First-principles data

crystal	case	functional	remark	reaction energy (negative = exothermic) [eV]
SiO$_2$ on a Si(001) substrate (model #2)	Si dangling bond (backed by three Si, a centre of the Pb family) near the interface, 1.2 Å into the Si from interface 2, total charge 0, reaction: Si-H + H2O → Si-OH + H2	DFT (r2SCAN)	one path at one site in one model; not checked against measurements	-0.33
O vacancy near the amorphous Al$_2$O$_3$/amorphous In$_3$GaZn$_2$O$_8$ interface	2.6 Å into the amorphous In3GaZn2O8 from interface 1, total charge +1, reaction: H in the O vacancy → the vacancy + H on a nearby anion	DFT (r2SCAN)	one path at one site in one model; an end point may not be fully relaxed; may include a change elsewhere in the stack; the path dips below its end; the products have a lower arrangement; not checked against measurements	0.15
Si dangling-bond defect backed by Ge, O and Si, one each, near the interface of HfO$_2$/SiO$_2$ on Si$_{0.75}$Ge$_{0.25}$(001) strained to Si	0.6 Å into the Si0.75Ge0.25 from interface 1, the upper (001) face of Si0.75Ge0.25 against SiO2, total charge 0, reaction: Si-H + NH3 → Si-NH2 + H2	hybrid DFT (HSE06)	one path at one site in one model; the molecule starts bonded to another atom; an end point may not be fully relaxed; the path dips below its end; the products have a lower arrangement; not checked against measurements	2.73
C₃≡Si• centre near the nitrided SiO$_2$/4H-SiC interfaces on the polar faces	0.7 Å into the 4H-SiC from interface 1, the Si face, (0001), of 4H-SiC against nitrided SiO2, total charge 0, reaction: Si• + H2 → Si-H + H	RPBE	one path at one site in one model; the end was held apart, and is no minimum; the same calculation in HSE06 missed its lab check	0.73
O vacancy in the interfacial region of orthorhombic Hf$_{0.5}$Zr$_{0.5}$O$_2$(100) on amorphous SiO$_2$	0.6 Å into the amorphous SiO2 from interface 1, total charge 0, reaction: among the atoms of the O vacancy + H2, a step that breaks Zr-H, Hf-H and Si-H and forms Zr-H, Hf-H and Si-H	RPBE	one path at one site in one model; not checked against measurements	0.00
non-defect O atom near the interface of a-InGa$_3$Zn$_2$O$_8$ with an a-HfO$_2$ overlayer	2.0 Å into the amorphous HfO2 from interface 1, total charge +1, reaction: O-H → H on another O, sought towards the channel's middle	DFT (r2SCAN)	one path at one site in one model; the reactants have a lower arrangement; the products have a lower arrangement; not checked against measurements	-0.53
a Si dangling bond (backed by three C) near the interface of Al2O3 on 4H-SiC(0001)	0.8 Å into the 4H-SiC from interface 1, the Si face, (0001), of 4H-SiC against Al2O3, total charge 0, reaction: Si• + HF → Si-F + H	hybrid DFT (HSE06)	one path at one site in one model; not checked against measurements	0.22
dangling bond on an As atom back-bonded to one As, one Ga and one In, near the interface between Al$_2$O$_3$ and In$_{0.5}$Ga$_{0.5}$As(001) terminated by As	1.3 Å into the In0.5Ga0.5As from interface 1, the upper As-terminated (001) face of In0.5Ga0.5As against Al2O3, total charge 0, reaction: As-H + H2O → As-OH + H2	r2SCAN+rVV10	one path at one site in one model; an end point may not be fully relaxed; the path dips below its end; not checked against measurements	0.43
non-defect In-O bond near the interface of a-InGaZn$_4$O$_7$ covered by a-Al$_2$O$_3$	2.0 Å into the amorphous InGaZn4O7 from interface 2, total charge 0, reaction: In-O + H2O → In-OH + H-O	DFT (r2SCAN)	one path at one site in one model; not checked against measurements	0.17
a regular O atom near the interface of amorphous SiO2 on β-Ga2O3(-201)	1.3 Å into the amorphous SiO2 from interface 2, total charge +1, reaction: among the atoms of O-H, a step that breaks Ga-O, Ga-O and O-H and forms O-H	HISS	one path at one site in one model; the products have a lower arrangement; not checked against measurements	0.59
•N≡Ga3 center near the interface of Al$_2$O$_3$ on Al$_{0.25}$Ga$_{0.75}$N(0001)	1.0 Å into the Al0.25Ga0.75N from interface 2, the N face, (000-1), of Al0.25Ga0.75N against Al2O3, total charge 0, reaction: N-H + H′2 → N-H′ + HH′	HISS	one path at one site in one model; not checked against measurements	0.00
silicon dangling bond with three silicon back bonds near the interface of HfO$_2$ on SiO$_2$/Si(001)	0.6 Å into the Si from interface 4, the lower (001) face of Si against SiO2, total charge 0, reaction: Si-H + H2O → Si-OH + H2	r2SCAN+rVV10	one path at one site in one model; an end point may not be fully relaxed; the path dips below its start; the products have a lower arrangement; not checked against measurements	-0.17